Simulation summary

Formula & Case & Method & Remark & E_seg at the most stable site (reference: most stable site in bulk Cu, negative = bound) [eV] \\
\hline
fcc Cu Σ9 (221)[1-10] symmetrical tilt grain boundary containing N & 1.3 solute atoms per nm² & DFT (PBEsol) & the same calculation in r2SCAN missed its lab check & -0.61 \\